Calculated properties

Within ωB97M-V//ωB97X-D3(BJ), the gas-phase abstraction InF3 + SiCl3 → InF2 + SiCl3F is found to have a reaction enthalpy at 298 K of -223.8 kJ/mol, a Gibbs energy of reaction at 100 °C and 1 bar of -221.6 kJ/mol, a Gibbs energy of reaction at 200 °C and 1 bar of -221.1 kJ/mol, a Gibbs energy of reaction at 300 °C and 1 bar of -220.6 kJ/mol and a Gibbs energy of reaction at 400 °C and 1 bar of -220.1 kJ/mol.

Within transition-state theory with Eckart tunneling on CCSD(T)//ωB97X-D3(BJ), the gas-phase ligand exchange BCl3 + BH3 → BHCl2 + BH2Cl (remark: not checked against measurements; overstated, as the saddle lies below the reactants) is found to have a log10 of the rate constant in cm³ molecule⁻¹ s⁻¹ (100 °C, high-pressure limit) of -12.9, a log10 of the rate constant in cm³ molecule⁻¹ s⁻¹ (200 °C, high-pressure limit) of -12.9, a log10 of the rate constant in cm³ molecule⁻¹ s⁻¹ (300 °C, high-pressure limit) of -12.8 and a log10 of the rate constant in cm³ molecule⁻¹ s⁻¹ (400 °C, high-pressure limit) of -12.8.

The initial uptake of tricarbonyl(trimethylenemethane)ruthenium after the inhibitor butanethiol (100 Pa; a layer with a one-molecule gap in each cell wherever it stays) on OH-terminated Cu₂O(100) (5.6 bridging groups per nm², a model for native Cu oxide) relative to OH-terminated amorphous SiO₂ (4.1 groups per nm²) (10 Pa precursor partial pressure) was studied in transition-state theory on rev-vdW-DF2//r2SCAN+rVV10 (no better than guessing on published processes) (remark: this method missed its lab check on sticking probabilities; first steps on ideal surfaces, not a film's selectivity; one patch of a glass that a learned potential made; the limits are for a further step that takes 1 s or no time; the reference surface relaxed to a lower form; the slab has a lower form; this approach missed its lab check on selectivity; uptake on oxidised Cu may be too low), where its lower limit of log10 of the uptake rate on oxidised Cu over that on SiO2 (250 °C) equals -32.8, its lower limit of log10 of the uptake rate on oxidised Cu over that on SiO2 (350 °C) equals -27.5, its upper limit of log10 of the uptake rate on oxidised Cu over that on SiO2 (250 °C) equals -30.4 and its upper limit of log10 of the uptake rate on oxidised Cu over that on SiO2 (350 °C) equals -23.4.

Within DD-PBE0 on HSE06 geometries, C_O in monoclinic HfO₂ in P2₁/c, monoclinic (charge -1, spin 1/2, on the O site with 4 Hf at a mean 2.20 Å, about C1 symmetry, nucleus: Hf with 6 O at 2.05 to 2.29 Å and 1 C at 2.18 Å, 2.18 Å from the atom with the most spin) (remark: this charge is never the stable one) is found to have a net spin on the atom (in its Voronoi cell) of 0.018 electrons.